Simulation summary

B3LYP-D4/C-PCM predicts that the second transition state in the aqueous cleavage of the Si-O bond of Si(OH)3-OSi(OH)3 (a cluster model of SiO2) by OH⁻ (3 further explicit waters, etchant at 1 mol/L, associative path; at this point: Si-O breaks) has a r(Si–O_leaving) of 2.236 Å and an imaginary frequency (absolute value) of 171 cm^-1. HSE gives sulfur on the oxygen site in cuprite (Cu₂O) (atoms exchanged with reservoirs of the pure elements) (remark: not checked against measurements) a formation energy (E_F = E_g/2) of 1.16 eV, a ground-state defect charge for E_F − E_V = E_g/2 of 0.00 e and a formation energy at the VBM for charge state 0 of 1.16 eV. CCSD(T)-corrected RPA+rSE//r2SCAN+rVV10 predicts that HF adsorbed on bare Si(100), with buckled dimers (p(2×2)) (coverage 0.85 per nm², intact) (remark: not checked against measurements; at best metastable, as a reacted form is lower in r2SCAN+rVV10) has an adsorption energy (negative if bound) of -0.24 eV. PBEsol on r2SCAN geometries gives the halfway point of the 1/2[11̄1](110) slip path in a random bcc Mo₀.₅Nb₀.₅ alloy (neglecting segregation) (remark: not checked against measurements) a GSFE of 1313 mJ/m². r2SCAN with HSE06 band edges predicts that an interstitial aluminum atom in quartz (SiO₂) [#154] (remark: a lower state may be missing; an unsure finite-size correction; such peaks were too low in GaN) has an emission peak energy for radiative electron capture in charge state +3 of 2.41 eV. LC-ωPBE-D3(BJ)/SMD//B3LYP-D4 predicts that the cleavage of the Zr–O bond by aqueous F⁻ in the Zr(OH)₂F-OZr(OH)₃ cluster model of ZrO₂ (3 additional explicit H₂O, etchant at 1 mol L⁻¹, path starting with binding of the new group at the metal center) (remark: this method missed its lab check; the change with temperature is unreliable; the metal has fewer neighbors than in many solids, so may react far more easily than its film; the metal may hold too few waters; ωB97M-V's barriers on metals are below measured ones; forms with a further bridge, which can be much lower, were left out) has a per-bond log10 TST rate (rate in s⁻¹) for 1 M etchant at T = 80 °C of 4.2. optB86b-vdW on r2SCAN geometries gives Ni on Zr's site in ZrB2 [P6/mmm] (remark: not checked against measurements; may not be converged with the cell's size) a solution energy of Ni relative to bulk Ni and bulk Zr of 4.60 eV. HSE06 on r2SCAN geometries gives an O atom (bonded to 2 In and 1 Ga at 1.84 to 2.20 Å) in amorphous In-Ga-Zn oxide (In:Ga:Zn = 2:1:2) (defect-free, quenched sample 3) (remark: such values missed their lab check; a learned potential made the glass) a ¹⁷O quadrupole coupling C_Q (eQV_zz/h) of 5.93 MHz. ωB97M-V//ωB97X-D3(BJ) predicts that gaseous IrCl(NH2) (name: amidochloroiridium) (remark: not checked against measurements) has a VDE of the anion of 2.43 eV. rev-vdW-DF2//r2SCAN+rVV10 gives the etch step (*C)3SiH + I(g) → (*C)3Si• + HI(g) (I• taking H) on 4H-SiC(0001), with one H on each top Si atom (0.98 nm² cell) (remark: not checked against measurements; on the hexagonally stacked one of this polytype's two terraces; without the halogen atom's spin-orbit coupling) a ΔE_ads prior to reaction (< 0 when bound) of -0.45 eV and a ΣE(isolated products) − ΣE(isolated reactants) of 0.47 eV. DD-PBE0 on HSE06 geometries gives the complex formed by an interstitial hydrogen atom and an interstitial hydrogen atom in m-HfO₂ (charge +1, spin 1/2, about C1 symmetry, nucleus: Hf with 7 O at 2.03 to 2.28 Å, 3.55 Å from the atom with the most spin) (remark: hardly checked against measurements for such a metal; this charge is never the stable one; the orbital term is left out, and may be large; the isotropic part lacks core polarization) an A_iso(¹⁷⁷Hf) of 12.0 MHz and a dipolar ¹⁷⁷Hf hyperfine coupling constant T (A∥ = a_iso + 2T) of -0.39 MHz. scalar-relativistic MP2 gives an isolated pair of neutral Mg atoms (lowest electronic state found, head-on collision, by centre-of-mass energy) (remark: not checked against measurements) an apsis of the collision at 1 eV of 2.453 Å, an apsis of the collision at 3 eV of 2.053 Å, an apsis of the collision at 10 eV of 1.500 Å, an apsis of the collision at 30 eV of 1.084 Å, an apsis of the collision at 100 eV of 0.796 Å and an apsis of the collision at 300 eV of 0.573 Å. ωB97X-D3(BJ) gives gaseous SiMe2Br2 (name: dibromodimethylsilane) a ZPVE of 2.104 eV. LAK on r2SCAN geometries gives an H atom (neighbours In at 1.75 Å (which has 4 O), In at 2.45 Å (4 O); nearest O at 2.81 and 2.93 Å) at an O vacancy holding two H (charge 0; as two H on metals; the missing O was bonded to 2 In and 1 Zn; nearest metals In at 2.0 Å, In at 2.4 Å, Zn at 3.2 Å, Ga at 3.3 Å and Ga at 3.6 Å) in amorphous form of InGaZnO₄ (remark: such values missed their lab check, which had only other elements; a learned potential made the glass) a ²H quadrupolar coupling constant (C_Q) of 0.058 MHz and an EFG tensor asymmetry of 0.23. ωB97M-V//ωB97X-D3(BJ) predicts that the gas-phase dissociative electron attachment e⁻ + AlF3(NHMe2) → AlF2(NHMe2)⁻ (as loosely held pieces) + F (remark: not checked against measurements) has a 0 K thermochemical threshold energy of 6.11 eV. ωB97M-V/C-PCM//B3LYP-D4 predicts that the aqueous Hf(OH)₃-OHf(OH)₃ + HF₂⁻ reaction (Hf–O cleavage, HfO₂ cluster model) (2 additional explicit H₂O, etchant at 1 mol L⁻¹, path starting with binding of the new group at the metal center) (remark: this method missed its lab check; includes the metal's uptake of water; the metal may hold too few waters; forms with a further bridge, which can be much lower, were left out) has a G_rel of intermediate 3 (bond intact, new non-H2O ligand on metal, zero at separated reactants, 25 °C) of -232.7 kJ/mol, a free energy of the Hf–O bond-breaking transition state TS4 relative to the isolated reactants at 25 °C of -159.1 kJ/mol and a ΔG(separated reactants → product complex) at 25 °C of -174.8 kJ/mol.